Crystal  Space group  Functional  Compression modulus [GPa]
BaCdBiF  No. 129  r2SCAN+rVV10  43
Y3Au4  No. 148  r²SCAN  96
ZrRhAu2  No. 129  r²SCAN  171
Ca2LaMg  No. 139  r²SCAN  24
SrY3Zn4  P4/mmm  r²SCAN  54
FeCo2  No. 164  r²SCAN  200
Ta2Ru5SiB2  P4/mbm  r²SCAN  308
BaCa  No. 129  r²SCAN  11
YScIr2Ge4  Immm  r²SCAN  138
CaPd2In  No. 194  r²SCAN  69
BaGa2Si2  No. 63  r²SCAN  59
Fe3Pt4Ga  No. 47  r²SCAN  209
Sc2HfRh9  No. 123  r²SCAN  215
Y5GeS5  C2/m  r²SCAN  74
TiPd4Au2  No. 12  r²SCAN  177
HfTiFe2Ir2Al2  No. 115  r²SCAN  222
Mg6NiAg2  P-62m  r²SCAN  59
orthorhombic perovskite NaVF3  -  r2SCAN+U  72
Pr4V5Si4O22  P-1  r2SCAN+U  166
Ti2Nb2Rh  No. 139  r²SCAN  170
MgTiSiO5  No. 1  r²SCAN  110
La2ScRh3Ge4  No. 115  r²SCAN  118
Mg2Zn3  No. 64  r²SCAN  64
SmNiSi3  Cmmm  r²SCAN  125